Crystal  Symmetry  System  Method  Result
tritantalum pentanitride  Cmcm, no. 63  Ru(i)  DD-RSH-CAM  closest ruthenium–nitrogen distance, charge state +5 2.09 Å; closest ruthenium–nitrogen distance, charge state +4 2.13 Å; closest ruthenium–nitrogen distance, charge state +2 2.07 Å; closest ruthenium–nitrogen distance, charge state +1 2.14 Å; closest ruthenium–nitrogen distance, charge state 0 2.14 Å
ordered Ga0.125Al0.875N  Cm, no. 8  Ru(Ga), ordered alloy  DFT (r2SCAN)  closest ruthenium–nitrogen distance, charge state +3 1.88 Å; off-centre displacement of the Ru atom at charge +3 0.07 Å; closest ruthenium–nitrogen distance, charge state +2 1.90 Å; off-centre displacement of the Ru atom at charge +2 0.13 Å; closest ruthenium–nitrogen distance, charge state +1 1.96 Å; off-centre displacement of the Ru atom at charge +1 0.15 Å
ordered In0.125Al0.875N  Cm, no. 8  Ru(Al), chemically ordered alloy, 4b site, 4 N neighbors, mean bond length 1.90 Å  DFT (r2SCAN)  closest ruthenium–nitrogen distance, charge state 0 2.05 Å; off-centre displacement of the Ru atom at charge 0 0.15 Å; closest ruthenium–nitrogen distance, charge state -2 2.18 Å; off-centre displacement of the Ru atom at charge -2 0.26 Å
BN  F-43m  Ru on B's site  DFT (r2SCAN)  closest ruthenium–nitrogen distance, charge state -2 1.91 Å; off-centre displacement of the Ru atom at charge -2 0.01 Å